First-principles data

PbZnSeTe (Cc) by DFT-PBEsol → average of the 4 shortest interatomic distances from the Pb site 3.062 Å
Zn2CdPb4STe6 (Cm) by DFT (r2SCAN) → average of the 4 shortest interatomic distances from the Pb site 3.127 Å
Pb6Zn4Se2TeS7 (Pm) by DFT (r2SCAN) → average of the 4 shortest interatomic distances from the Pb site 2.959 Å
Li4Pb2S5O (Cm) by hybrid DFT (HSE06) → average of the 4 shortest interatomic distances from the Pb site 2.411 Å
Zn2PbAs3 (Cm) by DFT (r2SCAN) → average of the 4 shortest interatomic distances from the Pb site 2.709 Å
Ag4PbGeSe2Te4 (Cm) by DFT (r2SCAN) → average of the 4 shortest interatomic distances from the Pb site 3.009 Å
Pb5Ge4Si7 (Pm) by DFT (r2SCAN) → average of the 4 shortest interatomic distances from the Pb site 2.839 Å
PbGe5 (P21/m) by DFT (r2SCAN) → average of the 4 shortest interatomic distances from the Pb site 2.683 Å
MgPb3TeSe3 (Pm) by DFT-PBEsol → average of the 4 shortest interatomic distances from the Pb site 3.050 Å
Zn4Pb3SiAs8 (C2) by DFT (r2SCAN) → average of the 4 shortest interatomic distances from the Pb site 2.735 Å